Simulation summary

Hf$_2$ZrCrN$_4$ (Pmmm)
functional: r2SCAN
longitudinal speed of sound in a polycrystal: 6.790 km/s
transverse speed of sound in a polycrystal: 3.970 km/s
elastic Debye temperature: 585.8 K

MoMn$_2$AlB$_4$ (Pmmm)
functional: r2SCAN
longitudinal speed of sound in a polycrystal: 8.272 km/s
transverse speed of sound in a polycrystal: 4.965 km/s
elastic Debye temperature: 778.4 K

BaRhSi (P2$_1$3)
functional: PET-OMat-S (machine-learned potential)
longitudinal speed of sound in a polycrystal: 4.011 km/s
transverse speed of sound in a polycrystal: 1.821 km/s
elastic Debye temperature: 209.6 K

AlTi4W5 (P4/mmm)
functional: HSE06
remark: doubtful
longitudinal speed of sound in a polycrystal: 4.710 km/s
transverse speed of sound in a polycrystal: 2.137 km/s
elastic Debye temperature: 286.3 K

Co5Ni6Al (Immm)
functional: r2SCAN
longitudinal speed of sound in a polycrystal: 6.165 km/s
transverse speed of sound in a polycrystal: 3.234 km/s
elastic Debye temperature: 486.9 K

RuH$_3$ (Pm$\bar{3}$m)
functional: MACE-MPA-0 (machine-learned potential)
longitudinal speed of sound in a polycrystal: 6.397 km/s
transverse speed of sound in a polycrystal: 3.328 km/s
elastic Debye temperature: 620.6 K

MnRu$_4$Si$_3$ (I4/mmm)
functional: PBEsol
longitudinal speed of sound in a polycrystal: 6.959 km/s
transverse speed of sound in a polycrystal: 3.735 km/s
elastic Debye temperature: 536.4 K

Nb (Pm-3n)
functional: MACE-MPA-0 (machine-learned potential)
longitudinal speed of sound in a polycrystal: 4.887 km/s
transverse speed of sound in a polycrystal: 1.735 km/s
elastic Debye temperature: 220.9 K
lab value: Nb (bcc, Im-3m): longitudinal speed of sound 4900 m/s, transverse speed of sound 2100 m/s, Debye temperature 275 K (298 K)

Na$_3$CaYS$_4$ (P$\bar{4}$3m)
functional: PET-OMat-S (machine-learned potential)
longitudinal speed of sound in a polycrystal: 5.116 km/s
transverse speed of sound in a polycrystal: 2.549 km/s
elastic Debye temperature: 282.0 K

Lu$_4$AsP$_3$ (Pm$\bar{3}$m)
functional: PBEsol
longitudinal speed of sound in a polycrystal: 4.581 km/s
transverse speed of sound in a polycrystal: 2.791 km/s
elastic Debye temperature: 334.4 K

Nb$_2$MoRu (Fm$\bar{3}$m)
functional: PET-OMat-S (machine-learned potential)
longitudinal speed of sound in a polycrystal: 5.998 km/s
transverse speed of sound in a polycrystal: 3.090 km/s
elastic Debye temperature: 405.1 K

L12 ScIr3 (Pm-3m)
functional: PET-OMat-S (machine-learned potential)
longitudinal speed of sound in a polycrystal: 4.631 km/s
transverse speed of sound in a polycrystal: 2.512 km/s
elastic Debye temperature: 335.7 K

Ba$_3$InO (Pm$\bar{3}$m)
functional: MACE-MPA-0 (machine-learned potential)
longitudinal speed of sound in a polycrystal: 3.259 km/s
transverse speed of sound in a polycrystal: 1.873 km/s
elastic Debye temperature: 191.3 K

LiNi$_2$ (Fd$\bar{3}$m)
functional: SevenNet-0 (machine-learned potential)
longitudinal speed of sound in a polycrystal: 6.093 km/s
transverse speed of sound in a polycrystal: 2.913 km/s
elastic Debye temperature: 427.0 K

ScNbCo4 (F-43m)
functional: MACE-MPA-0 (machine-learned potential)
longitudinal speed of sound in a polycrystal: 5.653 km/s
transverse speed of sound in a polycrystal: 2.774 km/s
elastic Debye temperature: 392.4 K

MnIrCoPb (F$\bar{4}$3m), constrained to the MnIrCoGe lattice
functional: PET-OMat-S (machine-learned potential)
longitudinal speed of sound in a polycrystal: 5.177 km/s
transverse speed of sound in a polycrystal: 1.933 km/s
elastic Debye temperature: 276.0 K

Cu6TiWSe8 (F-43m)
functional: PET-OMAD-S (machine-learned potential)
longitudinal speed of sound in a polycrystal: 3.484 km/s
transverse speed of sound in a polycrystal: 1.500 km/s
elastic Debye temperature: 182.5 K

CoPd$_2$ (I4/mmm)
functional: PBEsol
longitudinal speed of sound in a polycrystal: 5.390 km/s
transverse speed of sound in a polycrystal: 2.826 km/s
elastic Debye temperature: 396.9 K

VAl$_4$ (Im$\bar{3}$m)
functional: MACE-MPA-0 (machine-learned potential)
longitudinal speed of sound in a polycrystal: 6.341 km/s
transverse speed of sound in a polycrystal: 3.330 km/s
elastic Debye temperature: 409.9 K

anti-ReO3-type Na$_3$N
functional: CHGNet 0.3.0 (machine-learned potential)
longitudinal speed of sound in a polycrystal: 5.623 km/s
transverse speed of sound in a polycrystal: 2.230 km/s
elastic Debye temperature: 253.8 K

full-Heusler TiFe2Ge (Fm-3m)
functional: LDA
longitudinal speed of sound in a polycrystal: 7.246 km/s
transverse speed of sound in a polycrystal: 4.100 km/s
elastic Debye temperature: 603.9 K

MnAl (Pm$\bar{3}$m)
functional: CHGNet 0.3.0 (machine-learned potential)
remark: doubtful: the cell is unstable against strain in DFT
longitudinal speed of sound in a polycrystal: 4.888 km/s
transverse speed of sound in a polycrystal: 2.111 km/s
elastic Debye temperature: 302.7 K

Mn$_6$PtAl (Pm$\bar{3}$)
functional: MACE-MPA-0 (machine-learned potential)
longitudinal speed of sound in a polycrystal: 4.756 km/s
transverse speed of sound in a polycrystal: 2.764 km/s
elastic Debye temperature: 392.1 K

Cu$_3$BiTe$_4$ (P$\bar{4}$3m)
functional: MACE-MPA-0 (machine-learned potential)
longitudinal speed of sound in a polycrystal: 2.864 km/s
transverse speed of sound in a polycrystal: 1.132 km/s
elastic Debye temperature: 123.6 K